Calculated properties

Q: What does transition-state theory on rev-vdW-DF2//r2SCAN+rVV10 give for the reaction O-H* + AlEt3 → O-AlEt2* + C2H6 (AlEt3 = triethylaluminium) at a full inhibitor layer of (dimethylamino)trimethylsilane (bound by SiMe3(NMe2) + H* → SiC3H9* + C2H7N; 2.8 per nm²) on amorphous SiO$_{2}$ surface bearing 4.1 OH groups per nm² (1.45 nm² supercell, gas pressure 10 Pa) (remark: not checked against measurements; one patch of a glass that a learned potential made; the slab has a lower form; with estimated vibrations)?
A: The Arrhenius activation energy of the reaction from the adsorbed state at 250 °C is 1.69 eV, the base-10 logarithm of the unimolecular rate constant from the adsorbed state in s⁻¹ at 250 °C is -6.4, the log10 of the reverse rate constant in s⁻¹ at 250 °C is -18.4 and the log10 of the reaction probability per impingement at T = 250 °C is -19.3.

Task: estimate the transition-state theory on rev-vdW-DF2//r2SCAN+rVV10 result for the reaction N-H* + MoCl5 → N-MoCl4* + HCl at a full inhibitor layer of acetic acid (bound by AcOH + NH2* → C2H3O2* + NH3; 4.3 per nm²) on a-Si$_{3}$N$_{4}$ slab terminated by NH$_{2}$ (4.3 nm⁻²) and NH (4.3 nm⁻²) (1.16 nm² supercell, gas pressure 10 Pa) (remark: not checked against measurements; a higher saddle may lie on the way; from a constrained structure, not a true saddle; its edge-sharing tetrahedra may be unusually reactive; one patch of a glass that a learned potential made; the slab has a lower form; with estimated vibrations).
Answer: Arrhenius activation energy of the reaction from the adsorbed state at 400 °C 0.62 eV, base-10 logarithm of the unimolecular rate constant from the adsorbed state in s⁻¹ at 400 °C 8.6 and log10 of the reaction probability per impingement at T = 400 °C -5.4